Formula  Space group  System  Method  Remark  Result
YCuAg  #14  -  r2SCAN  -  DOS at the Fermi level 0.64 per eV per atom
Li₈PoO₆  #148  -  r2SCAN shifted to the HSE06 gap + spin-orbit coupling  -  real part of the refractive index at 589 nm with the electric field perpendicular to c 2.00; RI at 589 nm (along c) 2.05
Pr₅B₂C₅  #130  -  r2SCAN  -  Drude plasma energy ħΩ_p 2.03 eV; root-mean-square Fermi velocity 2.90 ×10⁵ m/s; resistivity–mean free path product (ρλ) 36.6 ×10⁻¹⁶ Ω m²; smallest intraband plasma frequency 1.66 eV; maximum plasma frequency 2.19 eV; ρ × λ (best axis) 31.6 ×10⁻¹⁶ Ω m²
Sc₂CoPtC  #123  -  r2SCAN  -  normalized volume derivative of the magnetic moment, (V/M)(dM/dV) 1.34; B 147 GPa
Mg₄Zn₃Ga₄  #10  -  r2SCAN  -  Drude plasma energy ħΩ_p 7.36 eV; root-mean-square Fermi velocity 11.2 ×10⁵ m/s; resistivity–mean free path product (ρλ) 10.8 ×10⁻¹⁶ Ω m²; smallest intraband plasma frequency 5.68 eV; maximum plasma frequency 9.25 eV; ρ × λ (best axis) 7.80 ×10⁻¹⁶ Ω m²
Mn2RhTe6  P-31m  -  r2SCAN+rVV10  metallic, and in good metals electrons carry most of the heat  ratio of bulk modulus to shear modulus 2.32; speed of longitudinal sound waves 3.00 km s⁻¹; transverse speed of sound 1.57 km s⁻¹; average speed of sound 1.75 km s⁻¹; θD 177 K; glass limit of κ_lat 0.39 W/(m·K)
KNa₂VBr₆  #146  -  r2SCAN+U+rVV10  -  net magnetic moment μ 0.20 μB/atom
LaTiRh  #129  -  r2SCAN  -  bare Drude plasma energy 4.36 eV; smallest eigenvalue of the unscreened plasma frequency tensor 4.11 eV; lowest plasmon excitation energy 11.36 eV; solar absorptance of an opaque sample 44 %; light transmittance τv of a 10 nm layer 21 %; hyperbolic bandwidth 0.00 eV
La₃Mg₃Ir₂Pt  #189  193Ir Mössbauer effect  r2SCAN  -  isomer shift (IS) at the Ir site relative to Ir metal 2.35 mm/s
Ti2GeSi3  Pmmn  -  r2SCAN  -  real part of the dielectric function at 633 nm 11; imaginary part of the dielectric constant at a wavelength of 633 nm 25
CsMn₄O₈  #12  -  r2SCAN+U shifted to the HSE06 gap  -  RI (long-wavelength limit) 2.04; optical dielectric constant 4.17; RI at 589 nm 2.19; birefringence Δn at long wavelengths 0.402; 589 nm birefringence 0.546; lowest photon energy with direct absorption coefficient α_dir ≥ 1 μm⁻¹ 2.47 eV
inverse weberite MnVF₅·2H₂O  -  -  HSE06  -  largest absolute integrated magnetization in any Mn atomic sphere 4.30 Bohr magnetons; largest absolute integrated magnetization in any V atomic sphere 1.54 Bohr magnetons
BaV₁₃O₁₈  #1  -  r2SCAN+U  -  elastic stiffness C44 83.6 GPa; elastic stiffness C55 105 GPa; elastic stiffness C66 91.0 GPa; elastic stiffness C14 -2.4 GPa; elastic stiffness C15 -4.8 GPa; elastic stiffness C16 -0.2 GPa
Li5AlS4  P21/m  -  HSE06  -  computed electronic band gap 4.68 eV
Mg₄Ga₂Al₅  #10  -  r2SCAN  -  average Mg Bader charge 1.53 e; average Ga Bader charge -1.33 e; average Al Bader charge -0.70 e
Tl₂CuNiCl₆  #139  -  r2SCAN+U  -  formation enthalpy -0.98 eV per atom